formula & symmetry & case & functional & remark & result \\
\hline
InSbS$_{3}$ & C2/m & (100) in-plane biaxial strain of +1%, no out-of-plane cell relaxation & r2SCAN+D3(BJ) & - & E(ε) − E(0) 1.810 meV/atom; mean in-plane stress σ$_{∥}$ (positive = tensile) 1.167 GPa \\
Rh2Ni3 & Immm & -1.5% biaxial strain in the (100) plane, other dimensions held & SevenNet-l3i5 (machine-learned potential) & - & E(ε) − E(0) 9.590 meV/atom; mean in-plane stress σ$_{∥}$ (positive = tensile) -8.547 GPa \\
LaFBr2 & P63/mmc & +0.75% uniaxial strain along [11-20] & rVV10 & - & E(ε) − E(0) 0.322 meV/atom; tension-positive uniaxial stress 0.510 GPa \\
baddeleyite (zirconium dioxide) & - & uniaxial [010] strain of -3.6%, laterally clamped & DFT-r2SCAN & - & E(ε) − E(0) 17.92 meV/atom; tension-positive uniaxial stress -11.99 GPa \\
B$_{5}$P$_{3}$AsSb & R3m & shear strain of +5.4% between the [1$\bar{1}$00] and [0001] directions & DFT-r2SCAN & - & E(ε) − E(0) 14.73 meV/atom; shear stress component 6.402 GPa \\
cooperite (platinum(II) sulfide) & - & +2% uniaxial strain parallel to [100] & PET-OMat-S (machine-learned potential) & - & E(ε) − E(0) 3.141 meV/atom; tension-positive uniaxial stress 2.741 GPa \\
ordered Ge$_{0.25}$Si$_{0.75}$ & I$\bar{4}$2d & +1.5% uniaxial strain parallel to [100] & MACE-MPA-0 (machine-learned potential) & - & E(ε) − E(0) 1.232 meV/atom; tension-positive uniaxial stress 1.272 GPa \\
B$_{5}$N$_{2}$P$_{2}$As & I$\bar{4}$m2 & -2% uniaxial strain parallel to [001] & GFN1-xTB (tight binding) & - & E(ε) − E(0) 4.080 meV/atom; tension-positive uniaxial stress -6.614 GPa \\
Mg5ZnO6 & P4/mmm & +2% biaxial strain in the (001) plane & DFT-r2SCAN & - & E(ε) − E(0) 6.967 meV/atom; mean in-plane stress σ$_{∥}$ (positive = tensile) 5.946 GPa \\
BeCd$_{3}$S$_{2}$Se$_{2}$ & R3m & (10$\bar{1}$0) biaxial strain, ε = +1% & PET-MAD-S 1.6 (machine-learned potential) & - & E(ε) − E(0) 1.427 meV/atom; mean in-plane stress σ$_{∥}$ (positive = tensile) 0.928 GPa \\
magnesium metasilicate post-perovskite & Cmcm & +1% uniaxial strain parallel to [010] & SCAN+rVV10 & - & E(ε) − E(0) 0.928 meV/atom; tension-positive uniaxial stress 4.186 GPa \\
Mo2W2Se7S & Cm & -1% uniaxial strain along [001] & r2SCAN+D3(BJ) & - & E(ε) − E(0) 1.213 meV/atom; tension-positive uniaxial stress -1.939 GPa \\
AlBN2 & Pc & +0.5% uniaxial strain along [001] & r2SCAN+rVV10 & - & E(ε) − E(0) 0.331 meV/atom; tension-positive uniaxial stress 2.650 GPa \\
CdZn2S2Se & C222 & +1% biaxial strain in the (001) plane & DFT-PBEsol & - & E(ε) − E(0) 1.308 meV/atom; mean in-plane stress σ$_{∥}$ (positive = tensile) 1.053 GPa \\
Mo$_{3}$SSe$_{4}$Te & Cm & (100) biaxial strain, ε = -3.6% & r2SCAN+D3(BJ) & doubtful: two programs disagree under rVV10 & E(ε) − E(0) 22.87 meV/atom \\
cinnabar (mercury sulfide) & P3$_{2}$21 & (11$\bar{2}$0) in-plane biaxial strain of +1.6%, no out-of-plane cell relaxation & rVV10 & - & E(ε) − E(0) 2.358 meV/atom; mean in-plane stress σ$_{∥}$ (positive = tensile) 0.895 GPa \\
zinc-blende beryllium sulfide & F$\bar{4}$3m & uniaxial [110] strain of +2%, laterally clamped & DFT (LDA) & - & E(ε) − E(0) 3.165 meV/atom; tension-positive uniaxial stress 3.881 GPa \\
wurtzite-derived Zn$_{3}$MoN$_{4}$ & - & (001) biaxial strain, ε = -1% & DFT-PBEsol & - & E(ε) − E(0) 2.117 meV/atom; mean in-plane stress σ$_{∥}$ (positive = tensile) -2.860 GPa \\
rock-salt SnTe & Fm-3m & +2% biaxial strain in the (111) plane, other dimensions held & HISS+SOC & - & E(ε) − E(0) 2.602 meV/atom; mean in-plane stress σ$_{∥}$ (positive = tensile) 1.378 GPa \\
cadmium beryllium zinc sulfide CdBeZn$_{2}$S$_{4}$ & P3m1 & shear strain of +2.25% between the [1$\bar{1}$00] and [0001] directions & MACE-MPA-0 (machine-learned potential) & - & E(ε) − E(0) 0.747 meV/atom; shear stress component 0.523 GPa \\
In$_{5}$AlP$_{4}$As$_{2}$ & P3m1 & (0001) in-plane biaxial strain of +2.4%, no out-of-plane cell relaxation & DFT-PBEsol & - & E(ε) − E(0) 13.66 meV/atom; mean in-plane stress σ$_{∥}$ (positive = tensile) 3.407 GPa \\
SrHfV2O8 & C2/m & +0.75% uniaxial strain along [001] & DFT-PBEsol & - & E(ε) − E(0) 0.218 meV/atom; tension-positive uniaxial stress 0.608 GPa \\
W & Pm-3n & -2.4% biaxial strain in the (110) plane & MACE-MPA-0 (machine-learned potential) & - & E(ε) − E(0) 22.43 meV/atom; mean in-plane stress σ$_{∥}$ (positive = tensile) -9.982 GPa \\
ordered Ge$_{0.1}$Sn$_{0.9}$ & R3m & (0001) biaxial strain, ε = -1.5% & SevenNet-l3i5 (machine-learned potential) & - & E(ε) − E(0) 1.857 meV/atom; mean in-plane stress σ$_{∥}$ (positive = tensile) -0.579 GPa \\